Q: What does r²SCAN+rVV10 give for a Si atom (in F2Si; bonded to 2 F, and to 2 O of the surface) of the adsorbed product of the step O-H* + O-SiF3* → (O)2SiF2* + HF (earlier: SiF4 binds at O-H and loses F as HF) on am-SiO2 with a surface OH concentration of 4.1 per nm² (surface concentration Γ = 0.69 nm⁻²) (remark: one small patch, and a learned potential made the glass; the surface is metastable, as it has a lower form; the product may have lower forms)?
A: The smallest bonded Si–F distance is 1.56 Å, the maximum Si–F bond length is 1.57 Å, the shortest adsorbate–surface Si–O distance is 1.61 Å, the d_max(Si–O_surf) is 1.62 Å and the height relative to the topmost heavy atom of the surface before adsorption is 0.2 Å.